First-principles data

| Formula | Space group | System | Theory | Remark | E_surf [J/m2] |
|---|---|---|---|---|---|
| GaTi3 (111) surface | No. 221 | 11.5 Å film | HISS | doubtful: it includes the strain energy of another functional's geometry | 2.15 |